Compound; Space group; System; Method; Surface energy [J/m²]
lanthanum tristannide (LaSn3); R-3m; (10-14) face; DFT-LDA; 0.73
Au2 La2 Pd15; R-3m; (0001) face; r²SCAN; 1.42
Li2 Se3 Ti1; C2/m; (131) face; r2SCAN+rVV10; 0.46
Bi2 O1 Rb6; R-3; (10-11) face; r²SCAN; 0.18
Mg1 Ru12 Sc8 Sn3; I4/mmm; (110) face; r²SCAN; 2.00
Au1 Cu1 Sc1; Cmcm; (010) face; r2SCAN+rVV10; 1.66
La1 Pt2 Si2; I4/mmm; (103) face; r²SCAN; 1.05
Ba2 Mg1 Sb3 Y1; P6_3/mmc; (10-12) face; r²SCAN; 0.69
y-yttrium disilicate; -; (101) face; r²SCAN; 1.10
Er1 Ru4 Sc1 Zr2; P4/mmm; (101) face; r²SCAN; 2.33
Bi1 In2 La2 Sb3; Pm; (10-2) face; r2SCAN+rVV10; 0.78
Gd2Mn2Ni5Cu3; Cmcm; (111) surface; r²SCAN; 1.84
B2 Ta5 W4; Cmmm; (101) face; r²SCAN; 3.22
O7 Si2 Zn3; P2_1; (001) face; r²SCAN; 0.87
Be1 Ge3 Ni8; Pm; (10-1) face, spin-restricted; r²SCAN; 1.87
magnesium chromite (MgCr2O4); Fd-3m; (311) face; r²SCAN; 2.03
Bi2 Ca4 O1; I4/mmm; (001) face; r²SCAN; 0.42
Mn9 Nd7 O28; Pm; (001) face; r²SCAN; 1.22
potassium dithioferrate (KFeS2); C2/m; (20-1) face; r²SCAN; 0.11
Ru2 Ta1 Ti1; Fm-3m; (221) face; GGA-PBEsol; 2.68
As3 I5 In2 Zn4; Cmm2; (113) face; r2SCAN+rVV10; 0.41
chalcopyrite AgAlSe2; I-42d; (211) surface; r²SCAN; 0.54
Bi4 Hf3 Lu1 Ni1 Rh3; R3m; (11-20) face, spin-restricted; r2SCAN+rVV10; 1.93
Sb2 Sn1; P4/mmm; (201) face; r2SCAN+rVV10; 0.53